Calculations on a regular Si-Si bond with added N near the interface of SiO2 on Si(001) (model 2) (1.9 Å into the Si from interface 1) with HISS (remark: one site in one model; the defect moves or rebonds away from this site; the same calculation in HSE06 missed its lab check) yield a thermodynamic charge-state transition energy (+1/0) from the top of the silicon valence band of 1.13 eV.
Calculations on V_O near an interface of Hf0.5Zr0.5O2/SiO2/Si(001) (1.1 Å into the amorphous Hf0.5Zr0.5O2 from interface 2, the first interface of SiO2 with Hf0.5Zr0.5O2, at a site bonded to 1 Hf + 2 Zr) with DFT-r2SCAN (remark: one site in one model; not converged with the cell's size; a lower structure may be missing; the same calculation in HSE06 missed its lab check) yield a thermodynamic charge-state transition energy (+2/0) from the top of the silicon valence band of 0.63 eV.
Calculations on an N vacancy near the Si3N4-on-Si(001) interface after H addition to the defect (depth in a-Si3N4 = 3.7 Å, relative to interface 1) with HISS (remark: one site in one model; the passivant doesn't stay bonded at the defect; its depth differs with its charge; the same calculation in HSE06 missed its lab check) yield a thermodynamic charge-state transition energy (+2/0) from the top of the silicon valence band of 0.08 eV.
With TASK, we obtain for an O vacancy near the Si4O5N2-on-Si(001) interface after F addition to the defect (depth in a-Si4O5N2 = 1.5 Å, relative to interface 1) (remark: one site in one model; a metastable level in HSE06; the passivant doesn't stay bonded at the defect; its rebonding leaves an atom further out short of a bond; the same calculation in HSE06 missed its lab check) a thermodynamic charge-state transition energy (0/-1) from the top of the silicon valence band of 0.17 eV.
With HISS, we obtain for H interstitial near the Si(001) interface with HfO2 (0.1 Å into the amorphous HfO2 from interface 2, the lower (001) face of Si against HfO2, bonded to 1 O at charge +1, bonded to 1 H at charge -1) (remark: one site in one model; one charge is only metastable; its rebonding leaves an atom further out short of a bond; its depth differs with its charge; the same calculation in HSE06 missed its lab check) a thermodynamic charge-state transition energy (+1/0) from the top of the silicon valence band of 1.72 eV.
Calculations on interstitial Si near the interface of HfO2/SiO2 on Si(001) (2.6 Å into the amorphous SiO2 from interface 1, the upper (001) face of Si against SiO2, bonded to 2 O at charge +2, bonded to 1 O + 2 Si at charge -2) with HISS (remark: one site in one model; one charge is only metastable; includes a wider rearrangement of the stack; the defect moves or rebonds away from this site; not converged with the cell's size; the same calculation in HSE06 missed its lab check) yield a thermodynamic charge-state transition energy (-1/-2) from the top of the silicon valence band of 1.80 eV.
Calculations on V_O near an interface of ZrO2/SiO2/Si(001) (a-ZrO2, 4.7 Å from interface 3 = 2nd SiO2/ZrO2 interface, 3×Zr coordination) with DFT-HSE06 (remark: one site in one model; one charge is only metastable; the defect moves or rebonds away from this site; a lower structure may be missing; this method missed its lab check) yield a thermodynamic charge-state transition energy (+2/+1) from the top of the silicon valence band of 2.32 eV, a thermodynamic transition level (+2/+1), energy below the conduction band minimum of Si of -1.19 eV, a +2/+1 trap level above the valence band edge of amorphous ZrO2 of 5.54 eV, a depth of the (+2/+1) defect level below the conduction band edge of amorphous ZrO2 of -0.48 eV, a +2/+1 trap level above the valence band edge of amorphous SiO2 of 6.17 eV and a depth of the (+2/+1) defect level below the conduction band edge of amorphous SiO2 of 1.30 eV.